Within ωB97X-D3(BJ), gaseous Rh(dmae)⁺ (doublet, cation of: (2-dimethylaminoethoxo)rhodium) is found to have a Rh–O separation of 1.823 Å, a Rh–N separation of 2.040 Å and a N–Rh–O angle of 87 degrees. Within ωB97X-D3(BJ), the gas-phase ligand exchange Rh(acac)3 + BH3 → RhH(acac)2 + BH2OC(CH3)(CHC(CH3)(O)) (acac: acetylacetonate) is found to have a Rh–O interatomic distance for the bond that reacts in the first reactant of 2.00 Å, a Mayer bond order of the first reactant's reacting rhodium–oxygen bond of 1.11, a Hirshfeld charge q_Rh in reactant 1 of 0.56 e, a r(B-H) for the reacting bond of reactant 2 of 1.20 Å, a Mayer's bond order for the reacting boron-hydrogen bond in the second-listed reactant of 0.98 and a Hirshfeld charge on B in the second reactant of 0.18 e. Within ωB97X-D3(BJ), gaseous RhO2⁻ (singlet, anion of: rhodium dioxide) is found to have a Rh–O distance (center to ligand) of 1.695 Å and an O–Rh–O angle of 157 degrees. the reactant complex of the gas-phase protolysis Rh(acac)(cod) + HCl → Rh(cod)Cl + Hacac (singlet; Hacac: acetylacetone (enol), acac: acetylacetonate, cod: 1,5-cyclooctadiene) was studied in ωB97X-D3(BJ), where its Rh-O internuclear distance for the bond broken in going from reactants to products equals 2.05 Å, its rhodium-oxygen bond order from Mayer analysis for the bond that the reaction breaks equals 0.58, its H-Cl internuclear distance for the bond broken in going from reactants to products equals 1.32 Å, its hydrogen-chlorine bond order from Mayer analysis for the bond that the reaction breaks equals 0.90, its rhodium–chlorine distance for the bond that the reaction forms equals 4.41 Å and its Mayer bond order (MBO) of the Rh–Cl bond created during the reaction equals 0.00. Within ωB97X-D3(BJ), the bimolecular gas-phase O-transfer step from RhCl(PF3) + N2O to RhOCl(PF3) + N2 is found to have a Rh-O bond length in the first product (bond formed by the reaction) of 1.73 Å, a Mayer bond index for the Rh-O bond formed in the first product of 1.58 and a partial atomic charge (Hirshfeld) on Rh in product 1 of 0.38 e. the reactant complex of the gas-phase ligand exchange Rh(acac)3 + BH3 → RhH(acac)2 + BH2OC(CH3)(CHC(CH3)(O)) (singlet; acac: acetylacetonate) was studied in ωB97X-D3(BJ), where its Rh-O internuclear distance for the bond broken in going from reactants to products equals 2.01 Å, its rhodium-oxygen bond order from Mayer analysis for the bond that the reaction breaks equals 0.81, its B-H internuclear distance for the bond broken in going from reactants to products equals 1.20 Å, its boron-hydrogen bond order from Mayer analysis for the bond that the reaction breaks equals 0.95, its rhodium–hydrogen distance for the bond that the reaction forms equals 3.05 Å and its Mayer bond order (MBO) of the Rh–H bond created during the reaction equals 0.00. Within ωB97X-D3(BJ), gaseous Rh(OH)2 (name: dihydroxorhodium) is found to have a Rh–O distance (center to ligand) of 1.875 Å and an O–Rh–O angle of 178 degrees. gaseous Rh(dmae)2⁺ (singlet, cation of: bis(2-dimethylaminoethoxo)rhodium) was studied in ωB97X-D3(BJ), where its Rh–O distance (center to ligand) equals 1.837 Å, its Rh–N distance (center to ligand) equals 2.093 Å, its N–Rh–N angle equals 176 degrees, its smallest N–Rh–O bond angle equals 86 degrees, its widest N–Rh–O angle equals 93 degrees and its O–Rh–O angle equals 146 degrees. the gas-phase protolysis Rh(C2H4)2(acac) + HCOOH → Rh(C2H4)2(HCOO) + Hacac (Hacac: acetylacetone (enol), acac: acetylacetonate) was studied in ωB97X-D3(BJ), where its Rh-O bond length in the first product (bond formed by the reaction) equals 2.14 Å, its Mayer bond index for the Rh-O bond formed in the first product equals 0.79, its partial atomic charge (Hirshfeld) on Rh in product 1 equals 0.39 e, its H-O bond length in the second product (bond formed by the reaction) equals 1.01 Å and its Mayer's bond order for the new hydrogen-oxygen bond in the second-listed product equals 0.86. Within PBE0-D3(BJ), gaseous Rh(hfac)3 (hfac: hexafluoroacetylacetonato) is found to have a d_Rh-O (central atom-ligand bond) of 1.987 Å, a q_IAO of the central Rh of 1.24 e and a Q_Bader of the central Rh of 1.55 e.